1. otherwise H-saturated Si(110) surface, band of the wag of SiH2 bonded to Ge and Si (one mode per cell) at the reacting site after the step Si2H6(g) → Si2H5* + H* (at two bonded surface atoms (bare Si and bare Ge)), simulation cell of 1.3 nm²: rev-vdW-DF2 (remark: not checked against measurements; the product may have lower forms) absolute IR intensity A per cell (E-field perpendicular to the surface) 71 km/mol
2. HfF4(100) slab with one more HfF4 unit, reaction Hf(Me2amd)3* + F* → HfF(Me2amd)3(g) (Me2amd = N,N'-dimethylacetamidinate) at the added Hf atom (originally bonded to 6 F), cell area 1.52 nm²: ωB97M-V//r2SCAN+rVV10 (remark: not checked against measurements; a state may be metastable) desorption energy of the etching product 3.80 eV
3. unsupported 6-cation-layer Hf0.5Zr0.5O2 (001) slab cleaved from the antipolar Pbca phase, layered order with alternate Hf and Zr planes, 10.0 × 5.2 × 5.1 Å reference cell for indices, +3% biaxial lattice strain, no surface passivation: r2SCAN+rVV10 (remark: not checked against measurements; it may have no barrier to the lower form; only metastable) mean d(M–O_2c) on the lower-E_vac face 1.97 Å, average Bader charge of O bonded to 2 cations at the surface with the lower vacuum level -1.22 e, mean d(M–O_3c) on the lower-E_vac face 2.13 Å, average Bader charge of O bonded to 3 cations at the surface with the lower vacuum level -1.33 e, mean d(M–O_4c) on the lower-E_vac face 2.27 Å, average Bader charge of O bonded to 4 cations at the surface with the lower vacuum level -1.39 e
4. SiO2 on 4H-SiC(11-20), Si atom (bonded to 1 O at 1.82 Å and 3 C at 1.85 to 1.86 Å; 1.9 Å from the defect's centre; 2.3 Å into the 4H-SiC from the interface) at a C vacancy (charge 0; 2.2 Å into the 4H-SiC from the interface) in a stack: PBEsol ΔSCF on HSE06 geometries (remark: atoms' shifts narrowly missed their lab check; one small model of the interface; atoms move off their sites; the frozen core made Si's shifts 12% too large in test molecules) Si 2p core-level shift relative to the mean binding energy inside defect-free 4H-SiC 0.98 eV, initial-state contribution to the Si 2p core-level shift relative to the mean line position inside defect-free 4H-SiC 0.85 eV, final-state contribution to the Si 2p core-level shift relative to the mean line inside defect-free 4H-SiC 0.13 eV
5. α-Al2O3, O-site C neighboring Al-site Y, spin-1/2 center with charge -1 and roughly C1 symmetry: DD-PBE0 on HSE06 geometries integrated spin density summed over all Al sites 0.03 electrons, integrated spin density summed over all C sites 0.76 electrons, integrated spin density summed over all O sites 0.14 electrons, integrated spin density summed over all Y sites 0.07 electrons
6. oxygen vacancy near the interface of silicon (001) with HfO2, 2.7 Å into the amorphous HfO2 from interface 1, the upper (001) face of Si against HfO2, total charge 0, reaction: the O vacancy + H2 → 2 H on its cations: RPBE (remark: one path at one site in one model; the H2 is bound to the site; not checked against measurements) E_FS relative to neutral site + H2(g) -1.00 eV
7. AlN(0001) with OH (θ = 3/4) and H2O (θ = 1/4) coadsorbed on separate top-layer Al atoms, N atom (in C2H8N, which has no bond to the surface; bonded to 2 H and 2 C; donating 2 H bonds to O) of reacted HNMe2 (turned into C2H8N (with H from the slab, with no bond to the surface)), areal coverage of 1.00 per square nanometer: HSE06 ΔSCF on r2SCAN+rVV10 geometries (remark: not checked against measurements; the slab has an unscreened polarization field; the surface is metastable, as it has a lower form; other products may be lower) N 1s core-level binding energy shift relative to N bonded to H and 2 C in HNMe2 vapor 1.59 eV
8. cubic Co in Fm-3m, loosely packed step along the [11-2] direction on the (111) facet, average over 9-fold coordinated Co atoms (neighbors within 2.94 Å) on the stepped (243) surface with 7.3 Å wide terraces and unreconstructed single-layer steps: PBEsol outward displacement from the bulk position normal to the vicinal surface -0.04 Å, mean bond strain with respect to the bulk crystal -1.0 %, centre of the occupied d band (ε_d − E_F) -2.10 eV, local magnetic moment 1.71 μB
9. amorphous In-Ga-Zn oxide (In:Ga:Zn = 2:1:1), Ga atom (bonded to 4 O at 1.83 to 1.92 Å), defect-free, quenched sample 8: LAK on r2SCAN geometries (remark: such values missed their lab check; a learned potential made the glass) ⁷¹Ga C_Q 16.4 MHz
10. amorphous indium zinc oxide with an atomic In:Zn ratio of 5:1, 13 O atoms (those within 4 Å of the defect) at an O vacancy (charge +2; the missing O was bonded to 3 In; nearest metals In at 2.2 Å, In at 2.4 Å, In at 2.7 Å, Zn at 2.9 Å and In at 3.4 Å): r²SCAN (remark: not checked against measurements; a learned potential made the glass; without the cell's charged background, about 0.2 eV higher per unit of positive charge) mean initial-state O 1s core-level shift (CLS) in binding energy vs. the same atoms without the defect 0.25 eV
11. amorphous indium gallium zinc oxide with an atomic ratio of In:Ga:Zn = 1:1:4, Zn atom (bonded to 4 O at 1.89 to 2.35 Å), quenched structure 6, no defects: LAK on r2SCAN geometries (remark: such values missed their lab check; a learned potential made the glass) nuclear quadrupole coupling constant C_Q of ⁶⁷Zn 35.3 MHz
12. otherwise adsorbate-free GaSb(110) surface, reaction PHC(CH3)3* → PH* + H* + CH2C(CH3)2(g) (β-hydride elimination; the group's β H atom goes to a surface Sb atom that is three or more bonds from its site) at two bonded surface atoms (Ga-PHC(CH3)3 and Sb-H), surface supercell of 1.58 nm²: RPBE//r2SCAN+rVV10 (remark: not checked against measurements) E_rxn to fully separated products 2.22 eV, ΔE_r to the adsorbed product state, prior to desorption 2.44 eV, E_des (product) -0.22 eV
13. amorphous indium gallium zinc oxide with an atomic ratio of In:Ga:Zn = 3:2:1, In atom (with a share of the trapped electrons; neighbours O at 2.16, 2.16, 2.20 and 2.29 Å; nearest metal Ga at 2.91 Å; 1.46 Å from the defect) at an O vacancy (charge 0; the missing O was bonded to 2 In and 1 Ga; nearest metals In at 1.5 Å, In at 1.8 Å, Ga at 2.2 Å, In at 3.6 Å and Ga at 3.7 Å): r²SCAN (remark: a learned potential made the glass; the structure isn't a minimum in HSE06) change in s-orbital occupation in the atomic sphere relative to the same atom in the defect-free structure 0.10
14. diffusion of the pair of substitutional Ag and a vacancy on Ni sites along the Σ5 (310)[001] symmetric tilt grain boundary in CsCl-type NiAl: r²SCAN (remark: not checked against measurements; a path might leave an antisite behind; a lower path may exist) migration barrier E_m, [1-30] direction 4.01 eV, lowest activation energy for migration along the boundary minus that in the bulk -0.57 eV, migration barrier in the easiest direction minus the bulk's, plus the segregation energy -2.14 eV
15. hexagonal Ti2AlC in P63/mmc, N interstitial, energetically preferred site, N with 3 Al and 2 Ti neighbors, referenced to N2 gas: r²SCAN (remark: not checked against measurements) energy of solution ΔE_sol (ZPE not included) -1.45 eV, E_sol (with ZPE) -1.43 eV
16. monoclinic β polymorph of Ga2O3 (C2/m) with Ga-site V doping (site fraction 4.17%, dopant density 1.6×10²¹/cm³), r2SCAN cell dimensions of the dopant-free crystal, periodic neutral dopants on 6-coordinate sites with O ligands, local point group m, spin-orbit effects excluded: HSE06 on r2SCAN geometries (remark: not checked against measurements) relative conduction band velocity at E_F assuming one electron per dopant (doped over undoped, with the dopant-array band-folding correction) 0.97, unfolded conduction-band spectral weight at the Fermi level expected for one electron per dopant 97 %, contribution of vanadium orbitals to the conduction band at the hypothetical Fermi surface for one electron per dopant 1.0 %, fraction of the conduction band on the replaced host atom prior to doping, at the filling level for one electron per dopant 2.1 %
17. zinc-blende GaAs in F-43m, Ga on As's site next to a vacancy of As, net spin 1 μB at charge 0 and 0 μB at charge -1, in a metastable form at charge -1: HISS (remark: such barriers missed their lab check, and real ones can be far lower) classical barrier to electron trapping by the defect in charge state 0, from configuration-coordinate curves 0.67 eV, Marcus barrier for conduction-band electron capture by the 0 charge state 0.53 eV, Marcus barrier for valence-band hole capture by the -1 charge state 0.17 eV
18. alpha-quartz GeO2 in P3121, Co migration by the interstitial mechanism, path: the lowest for long-range travel along one line, charge +2: PBEsol (remark: a rival form or path lies close; not checked against measurements) pressure derivative of the migration barrier, dE_m/dP -2.6 Å^3
19. O vacancy near the amorphous HfO2/amorphous SiO2 interface (model 2), 1.2 Å into the amorphous SiO2 from interface 1, total charge 0, reaction: Si-Si + HF → Si-F + H-Si: r2SCAN+rVV10 (remark: one path at one site in one model; an end point may not be fully relaxed; may include a change elsewhere in the stack; not checked against measurements) transition-state energy relative to the isolated neutral site and gas-phase HF 1.02 eV
20. 4H-SiC(000-1) with one H per top C atom, after an uptake of 8.1 H nm⁻², reaction H(g) → H(surface), cell area 0.98 nm²: r2SCAN+rVV10 (remark: this method missed its lab check on metals; a rebuilt layer, which a real surface needn't reach; on the hexagonally stacked one of this polytype's two terraces) average reaction energy from zero to this coverage -2.20 eV
21. bare (0001) β-Si3N4, C atom (bonded to 2 O, and to N of the surface) of intact adsorbed CO2, areal coverage of 0.67 per square nanometer: r2SCAN ΔSCF on r2SCAN+rVV10 geometries (remark: not checked against measurements; the surface is metastable, as it has a lower form; less sure, as electrons probably drifted into a level that the hole pulls down) C 1s binding energy shift relative to C bonded to 2 O in gas-phase CO2 -2.10 eV, C 1s core-level shift minus its initial-state part, relative to C bonded to 2 O in gas-phase CO2 -3.70 eV
22. bond scission in adsorbed SiH3Br yielding SiH3* + Br* on the Si/Ti-terminated (131) plane of the C54 polymorph of TiSi2 (Miller indices for a < b < c): rev-vdW-DF2 (remark: this method missed its lab check; the saddle has no imaginary mode on a rigid slab; it probably has a faster way to split; the saddle is mainly another motion than the bond's breaking) transition-state energy relative to the adsorbed reactant 0.46 eV, transition-state energy relative to the gas-phase reactant -1.22 eV
23. aqueous-phase Si–N bond scission in the SiCN cluster model Si(CH3)(NH2)2-NHSiH3 by HF in the presence of H3PO4, 1 M pre-complexed etchant, +3 explicit H2O, associative route: LC-ωPBE-D3(BJ)/SMD//B3LYP-D4 (remark: this method missed its lab check) ΔG‡ of TS4 (Si–N bond scission) measured from the separated reactants at 25 °C -69.0 kJ/mol, ΔG of the product complex vs. separated reactants (25 °C) -119.8 kJ/mol
24. h-BN, N antisite on the B site neighboring a B vacancy, at the measured lattice, charge +1, spin 1, about C2v symmetry, nucleus: N with 2 N at 1.36 to 1.39 Å, part of the defect and with the most spin, mean of 2 alike: DD-PBE0 on HSE06 geometries ¹⁴N Fermi contact hyperfine constant 18.6 MHz, ¹⁴N anisotropic hyperfine constant b (A∥ = a + 2b) 18.3 MHz, ¹⁴N quadrupole coupling constant e²qQ/h 4.46 MHz, spin-up minus spin-down electron count in the atom's Voronoi cell 0.620 electrons
25. amorphous indium zinc oxide with an atomic In:Zn ratio of 1:1, In atom (bonded to 5 O at 2.07 to 2.20 Å), quenched structure 5, no defects: r2SCAN with semicore states (remark: such values missed their lab check, which had only other elements; a learned potential made the glass) C_Q(¹¹⁵In) -91 MHz
26. dissociation of adsorbed AlH(CH3)2 into adsorbed AlH(CH3) and CH3 on the Al/Sc-terminated Al3Sc(111) surface bearing 8.6 Cl atoms per nm², A = 1.16 nm²: RPBE//rev-vdW-DF2 transition-state energy relative to the adsorbed reactant 1.52 eV
27. interstitial hydrogen near the interfaces of SiO2 with the two polar faces of GaN, 4.8 Å into GaN from interface 2, N face (000-1) of GaN against SiO2, bonded to 1 N at charge +1 and to 3 Ga at charge -1: HSE06 (remark: one site in one model; one charge is only metastable; this method missed its lab check) +1/0 CTL relative to the GaN VBM 3.69 eV, (+1/0) charge transition level below the CBM of GaN -0.48 eV, (+1/0) charge transition level above the a-SiO2 VBM 4.76 eV, trap depth below the conduction band of amorphous SiO2, +1/0 transition 2.71 eV
28. amorphous indium zinc oxide with an atomic In:Zn ratio of 1:5, O atom (bonded to 1 In and 3 Zn; 2.67 Å from the defect) at interstitial H (charge -1; as H on metal; nearest metals Zn at 1.6 Å, Zn at 1.8 Å, Zn at 2.2 Å, Zn at 3.3 Å and Zn at 3.3 Å): r²SCAN (remark: such values missed their lab check; a learned potential made the glass; usually not the lowest form at this charge; includes a lasting rearrangement of the glass) electric quadrupole coupling constant C_Q of the O-17 nucleus -2.97 MHz, quadrupolar asymmetry 0.82
29. (OH + H)/Ge(100)-(2×1) with one pair on every dimer and all pairs oriented alike along the row, band of the N-C stretch of CH3 bonded to N (mixed with the C-C stretch of CH3 bonded to C; the lower in wavenumber of 2 such; one mode per cell) at the reacting site after the step O-H* + Hf(NEtMe)4 → O-Hf(NEtMe)3* + HNEtMe, simulation cell of 1.3 nm²: r2SCAN+rVV10 (remark: the product may have lower forms) mean length of the bonds involved in the stretch 1.453 Å, Cartesian interatomic force constant along the bond 19.2 eV/Å², relative weight of the specified vibration in the band 43 %
30. Al(C2H5)2Cl_ads → Al(C2H5)2_ads + Cl_ads on aluminum-terminated Ni2Al3(10-11): harmonic transition-state theory on optB88-vdW//rev-vdW-DF2 (remark: the same calculation in rev-vdW-DF2 missed its lab check on barriers) log10 k_f(200 °C) in s⁻¹ 8.3, log10 k_f(300 °C) in s⁻¹ 8.9, log10 k_f(400 °C) in s⁻¹ 9.4, log10 of the backward rate constant in site⁻¹ s⁻¹ at 300 °C and unit coverages 8.8, reactive sticking coefficient at 300 °C (log10) 0.0
31. Ru(0001) surface with a (2×2) overlayer of O in hcp hollows at 0.25 ML coverage, band of the antisymmetric C-H stretch of CH3 bonded to N (the lower in wavenumber of 2 such; 2 modes per cell) at the reacting site after the step SiMe3(NMe2) → SiMe3* + NMe2*, simulation cell of 1.0 nm²: PBEsol (remark: the product may have lower forms) mean length of the bonds involved in the stretch 1.108 Å
32. TiO2(101) (anatase, clean surface), C atom (bonded to N and 2 C; C-N 1.36 Å, C-C 1.40 to 1.41 Å) of intact adsorbed benzotriazole, areal coverage of 0.86 per square nanometer: r2SCAN ΔSCF on r2SCAN+rVV10 geometries (remark: its lab check passed, but had no case like this) C 1s core-level binding energy (CLBE, from the surface's pre-adsorption vacuum level, aligned to one measured peak) 291.02 eV